DFT results

| Crystal | Symmetry | Method | Average nearest-neighbor distance for phosphorus atoms [Å] |
|---|---|---|---|
| InBAl2Sb3P | Amm2 | PBEsol | 2.221 |
| Li4C2PN3 | Amm2 | PBEsol | 1.651 |
| C2Li4NP3 | Amm2 | PBEsol | 1.654 |